DFT results

Q: What does HSE06-D3(BJ)//r2SCAN+rVV10 give for the reaction Al* + F* + Hacnac(g) → Al(acnac)* + HF(g) (acnac = 4-iminopent-2-en-2-olate) at a top Al atom (originally bonded to 3 F and 3 O) on fluorinated α-Al2O3(0001) with 10.2 F/nm² (in a rebuilt form of the surface, 1.37 nm² cell) (remark: not checked against measurements; the surface has many rebuilt forms, and lower ones may exist)?
A: The ligand-uptake reaction energy is -2.01 eV.

Q: What does rev-vdW-DF2 give for outward diffusion of Si at the Pt(111) surface (2.1 Si atoms/nm², from its most stable site up to 2.15 Å deep to that on the surface) (remark: not checked against measurements; metastable, as a structure with a displaced host atom lies lower; a lower route may have been missed; a lower minimum on the inner side makes the barrier from there higher; the saddle leads to a state with a displaced host atom)?
A: The effective barrier for the overall process, ZPE not included is 0.53 eV, the ΔE_ZPE (transition state minus initial state) is -0.02 eV and the rate prefactor ν at 300 °C is 7.5e+12 s⁻¹.